a shorted capacitor of polar (Pca21) Hf0.5Zr0.5O2 (001) between W(110) electrodes, 8 cation planes thick, ordered alloy, bcc W strained to fit the film, abrupt single-domain model, polarization counted from cubic fluorite, with Mo in place of the metal of the electrode's first plane at its top interface, polarized toward the top interface, at the interface that the polarization points toward by r²SCAN+rVV10 (remark: not checked against measurements; the film reconstructed here) -> number of contacts per unit area between film O and electrode Mo atoms 11.4 per nm², length of the shortest contact between oxygen in the film and molybdenum in the electrode 2.13 Å, average O–Mo contact length (O in the film, Mo in the electrode) 2.18 Å, number of contacts per unit area between film Zr and electrode Mo atoms 15.1 per nm², length of the shortest contact between zirconium in the film and molybdenum in the electrode 2.76 Å, average Zr–Mo contact length (Zr in the film, Mo in the electrode) 3.24 Å